DFT results

crystal, symmetry, method, result
Ir3Ge2, #63, DFT-r2SCAN, free-carrier plasma energy without interband screening 3.66 eV; smallest principal Drude plasma energy ħω_p 2.05 eV; lowest-energy plasmon 22.73 eV; fraction of incident sunlight absorbed by an opaque specimen 47 %; visible transmittance T_vis at a film thickness of 10 nm 20 %; hyperbolic window width 0.25 eV
Nb4TaTi3, #71, DFT-r2SCAN, free-carrier plasma energy without interband screening 5.27 eV; smallest principal Drude plasma energy ħω_p 4.24 eV; lowest-energy plasmon 10.49 eV; localised surface plasmon Q factor (−ε_1/ε_2) for 633 nm light 0.31; fraction of incident sunlight absorbed by an opaque specimen 33 %; visible transmittance T_vis at a film thickness of 10 nm 28 %
PtSrBaGe, #160, r2SCAN+rVV10, free-carrier plasma energy without interband screening 2.43 eV; smallest principal Drude plasma energy ħω_p 0.61 eV; lowest-energy plasmon 9.54 eV; localised surface plasmon Q factor (−ε_1/ε_2) for 633 nm light 0.69; fraction of incident sunlight absorbed by an opaque specimen 48 %; visible transmittance T_vis at a film thickness of 10 nm 59 %
ZnAgMg2, #47, DFT-r2SCAN, free-carrier plasma energy without interband screening 7.86 eV; smallest principal Drude plasma energy ħω_p 7.71 eV; lowest-energy plasmon 10.24 eV; localised surface plasmon Q factor (−ε_1/ε_2) for 633 nm light 2.0; fraction of incident sunlight absorbed by an opaque specimen 17 %; visible transmittance T_vis at a film thickness of 10 nm 20 %
SnInRu2, #225, DFT-r2SCAN, free-carrier plasma energy without interband screening 5.80 eV; lowest-energy plasmon 16.49 eV; fraction of incident sunlight absorbed by an opaque specimen 47 %; visible transmittance T_vis at a film thickness of 10 nm 26 %; average interband ε₂ between 800 and 2500 nm 6.3
AuZr4C3, #194, DFT-r2SCAN, free-carrier plasma energy without interband screening 3.25 eV; smallest principal Drude plasma energy ħω_p 2.48 eV; lowest-energy plasmon 15.59 eV; fraction of incident sunlight absorbed by an opaque specimen 48 %; visible transmittance T_vis at a film thickness of 10 nm 33 %; hyperbolic window width 0.00 eV
La2RuRh4B4, Fmmm, DFT-r2SCAN, free-carrier plasma energy without interband screening 2.64 eV; smallest principal Drude plasma energy ħω_p 2.32 eV; lowest-energy plasmon 12.87 eV; fraction of incident sunlight absorbed by an opaque specimen 46 %; visible transmittance T_vis at a film thickness of 10 nm 21 %; hyperbolic window width 0.00 eV
Al3Pd2Sr, #191, DFT-r2SCAN, free-carrier plasma energy without interband screening 4.37 eV; smallest principal Drude plasma energy ħω_p 3.84 eV; lowest-energy plasmon 13.70 eV; localised surface plasmon Q factor (−ε_1/ε_2) for 633 nm light 0.82; fraction of incident sunlight absorbed by an opaque specimen 32 %; visible transmittance T_vis at a film thickness of 10 nm 38 %
Zr2TaAl, Pmmm, DFT-r2SCAN, free-carrier plasma energy without interband screening 4.50 eV; smallest principal Drude plasma energy ħω_p 2.92 eV; lowest-energy plasmon 17.36 eV; fraction of incident sunlight absorbed by an opaque specimen 41 %; visible transmittance T_vis at a film thickness of 10 nm 19 %; hyperbolic window width 0.00 eV
PdLa4Se2S, #10, r2SCAN+rVV10, free-carrier plasma energy without interband screening 2.55 eV; smallest principal Drude plasma energy ħω_p 2.18 eV; lowest-energy plasmon 1.94 eV; width Δ(ħω) of the transparency band above the plasmon 0.00 eV; fraction of incident sunlight absorbed by an opaque specimen 56 %; visible transmittance T_vis at a film thickness of 10 nm 60 %
V6C3N, #146, DFT-r2SCAN, free-carrier plasma energy without interband screening 3.23 eV; smallest principal Drude plasma energy ħω_p 2.75 eV; lowest-energy plasmon 13.38 eV; localised surface plasmon Q factor (−ε_1/ε_2) for 633 nm light 0.08; fraction of incident sunlight absorbed by an opaque specimen 40 %; visible transmittance T_vis at a film thickness of 10 nm 20 %
ZrS, #129, DFT-r2SCAN, free-carrier plasma energy without interband screening 5.85 eV; smallest principal Drude plasma energy ħω_p 2.69 eV; lowest-energy plasmon 3.57 eV; width Δ(ħω) of the transparency band above the plasmon 0.00 eV; localised surface plasmon Q factor (−ε_1/ε_2) for 633 nm light 0.48; fraction of incident sunlight absorbed by an opaque specimen 39 %
Co2DyB2, #139, DFT-r2SCAN, free-carrier plasma energy without interband screening 4.40 eV; smallest principal Drude plasma energy ħω_p 3.93 eV; lowest-energy plasmon 14.70 eV; fraction of incident sunlight absorbed by an opaque specimen 47 %; visible transmittance T_vis at a film thickness of 10 nm 30 %; hyperbolic window width 0.00 eV
Ni4VNb4P4, #87, DFT-r2SCAN, free-carrier plasma energy without interband screening 2.45 eV; smallest principal Drude plasma energy ħω_p 2.38 eV; lowest-energy plasmon 21.81 eV; fraction of incident sunlight absorbed by an opaque specimen 44 %; visible transmittance T_vis at a film thickness of 10 nm 22 %; hyperbolic window width 0.00 eV
CuRh2Hf3, #123, DFT-r2SCAN, free-carrier plasma energy without interband screening 4.70 eV; smallest principal Drude plasma energy ħω_p 2.50 eV; lowest-energy plasmon 12.61 eV; localised surface plasmon Q factor (−ε_1/ε_2) for 633 nm light 0.59; fraction of incident sunlight absorbed by an opaque specimen 38 %; visible transmittance T_vis at a film thickness of 10 nm 41 %
Zn2Ni3Hf2, #166, DFT-r2SCAN, free-carrier plasma energy without interband screening 3.21 eV; smallest principal Drude plasma energy ħω_p 2.91 eV; lowest-energy plasmon 12.77 eV; fraction of incident sunlight absorbed by an opaque specimen 46 %; visible transmittance T_vis at a film thickness of 10 nm 28 %; hyperbolic window width 0.00 eV